Computed values

When Bi₄Si₃O₁₂ (110) deposited on TiS₂ (0001) is calculated with r2SCAN+rVV10 with HSE06 band edges (remark: this method missed its lab check), the conduction-band edge of Bi₄Si₃O₁₂ above that of TiS₂ is 2.02 eV.
When BaCaMgSb₂ (No. 36) is calculated with HSE06 + SOC, the intrinsic S_bb(900 K) is 7 μV/K.
We ran r2SCAN on Ti₂IrPt (No. 123) and found that its magnitude of the Ir quadrupole coupling constant is 98.6 MHz, its max. NQR freq. (Ir) is 49.3 MHz, its V_zz at the Pt nucleus is 0.14 ×10²¹ V/m² and its platinum electric field gradient (EFG) asymmetry parameter is 0.00.
When InAsO₄·H₂O (No. 2) (temperature: 300 K) is calculated with r2SCAN, the upper cut-off frequency enclosing 90% of the integrated spectral thermal conductivity κ(ω) is 126 cm⁻¹.
We ran r2SCAN+rVV10 on P63/mmc Zr2N2S(0001) on 6H SiC(0001)B and found that its work of interfacial separation is 1.43 J m⁻², its shortest film–substrate distance is 1.75 angstrom and its interface dipole (ID) is -0.73 eV.
We ran HSE06 + SOC on p-type conduction in LaTeCl (No. 129) and found that its max. power factor/τ (T = 300 K) is 6.5 ×10¹⁰ W/(m K² s), its max. power factor/τ (T = 600 K) is 17 ×10¹⁰ W/(m K² s) and its max. power factor/τ (T = 900 K) is 26 ×10¹⁰ W/(m K² s).
We ran r2SCAN on RbLi₂Ga₂(BO₃)₃ (No. 13) (temperature: 600 K) and found that its phonon frequency at 50% of cumulative κ_lat (grain size 100 nm) is 77 cm⁻¹.
When 193Ir Mössbauer spectroscopy of TaNbIrPd (No. 47) is calculated with r2SCAN, the electric quadrupole splitting at the iridium nucleus is -1.12 mm/s, the V_zz at the Ir nucleus is -7.25 ×10²¹ V/m² and the iridium electric field gradient (EFG) asymmetry parameter is 0.02.
We ran r2SCAN+rVV10 on Ba₄RhPt (No. 15) and found that its E_f is -0.40 eV atom⁻¹.
When AgNiPdO4 (Imma) is calculated with r2SCAN+U, the elastic constant C55 is 7.3 GPa.
When La₂Pt₆AlB (No. 107) is calculated with r2SCAN, the lanthanum electric field gradient (EFG) asymmetry parameter is 0.06.
We ran r2SCAN with HSE06 band edges on a W-on-Y antisite (W_Y) in orthorhombic yttrium tungstate (No. 60) (in the growth regime where the defect forms most readily) (remark: further charges may be stable) and found that its E_form at the VBM (q = +3) is -6.58 eV, its E_form at the VBM (q = +2) is -4.54 eV, its E_form at the VBM (q = +1) is -1.50 eV and its E_form at the VBM (q = 0) is 2.45 eV.
When Ba₂Pd₃Au (No. 166) is calculated with r2SCAN, the V_zz at the Au nucleus is -34.9 ×10²¹ V/m², the gold electric field gradient (EFG) asymmetry parameter is 0.00, the magnitude of the Au quadrupole coupling constant is 462 MHz and the max. NQR freq. (Au) is 231 MHz.
We ran G₀W₀@r2SCAN, plus r2SCAN's shift by spin-orbit coupling on wakefieldite (yttrium orthovanadate) (single point on the r2SCAN geometry) and found that its calculated band gap is 4.97 eV. Experimentally, it has an optical gap of 4.0 eV (absorption edge, approximate).
When Sb(0001) on PbWO4(101) (scheelite structure) is calculated with r2SCAN+rVV10, the interface distance d_int is 2.90 angstrom.
We ran r2SCAN+rVV10 on RbTlHg2Br8 (P-1) and found that its V_zz at the Hg nucleus is -33.7 ×10²¹ V/m², its mercury electric field gradient (EFG) asymmetry parameter is 0.66, its magnitude of the Hg quadrupole coupling constant is 316 MHz and its max. NQR freq. (Hg) is 169 MHz.